[HSE06 (partly with r2SCAN force constants) + T-matrix and Boltzmann transport] 4H-SiC in P63mc, zinc incorporated on the carbon sublattice, 4H, C(h) site, neutral charge state, 2 unpaired electrons, defect concentration 1×10²⁰ cm⁻³ (remark: the same calculation in r2SCAN missed its lab check; leaves out scattering by the defect's spin or reorientation; may not be converged in the phonon mesh; from a small supercell, whose images affect the defect strongly): κL (⊥ c, 300 K) = 142 W/m·K, κL ∥ c at 300 K = 130 W/m·K